formula  case  method  remark  a_iso(⁹¹Zr) [MHz]
baddeleyite (zirconium(IV) oxide)  Zr-site Ti, charge -1, spin 1/2, about C1 symmetry, nucleus: Zr with 7 O at 2.06 to 2.29 Å, 3.43 Å from the atom with the most spin  r2SCAN on HSE06 geometries  hardly checked against measurements for such a metal; the isotropic part is numerically unsure by about 3 MHz; the isotropic part lacks core polarization; in a test radical the isotropic part was over 25% off the all-electron value  -3.56